* B6NP5 in Pmm2, +3% (001) biaxial strain: PBEsol volume 11 Å³/atom